Simulation summary

neutral Pd atom interacting with a neutral Os atom in vacuum, lowest-energy state found, separate α and β spatial orbitals
functional: scalar-relativistic r2SCAN
net number of unpaired spins at a separation of 0.4 Å: 4
net number of unpaired spins at a separation of 0.5 Å: 2
net number of unpaired spins at a separation of 0.6 Å: 4
net number of unpaired spins at a separation of 0.8 Å: 2
net number of unpaired spins at a separation of 0.9 Å: 2
net number of unpaired spins at a separation of 1 Å: 2